Calculated properties

Fe₄Ni₅Zn (Pmmm) by r2SCAN -> bulk modulus K 188 GPa
Li2Al2SiO6 (C222) by r2SCAN -> theoretical density 2.32 g/cm³, decomposition energy ΔEd (compound minus competing phases) 44 meV/atom, cohesive energy Ec 5.89 eV/atom